| formula | system | method | remark | Gibbs free energy of the reactant complex relative to the separated reactants at 25 °C [kJ/mol] | free energy of TS1 (Si–F formation with H transfer) relative to the isolated reactants at 25 °C [kJ/mol] | Gibbs free energy of the intermediate (adduct) relative to the separated reactants at 25 °C [kJ/mol] | TS2 free energy relative to the sum of the isolated reactants (Si-Si breaking, transfer of 2 H, T = 25 °C) [kJ/mol] | ΔG(separated reactants → product complex) at 25 °C [kJ/mol] |
|---|---|---|---|---|---|---|---|---|
| the aqueous cleavage of the Si-Si bond of Si(OH)3-SiH3 (a cluster model of silicon) by HF with HCl | 3 further explicit waters, etchant at 1 mol/L, its parts already together, associative path | ωB97M-V/C-PCM//B3LYP-D4 | this method missed its lab check | 15.2 | 64.7 | 48.3 | 107.0 | -123.5 |